Computed values

Calculations on Ag2YGaGeO6 [C2] with MACE-MPA-0 (machine-learned potential) (remark: without LO-TO splitting) yield an ω_max(Γ) of 608 1/cm.
Calculations on NiAgF4 [C2/m] (on the lattice of PdAgF4) with DFT-HSE06 yield a net magnetic moment μ of 0.17 μB per atom.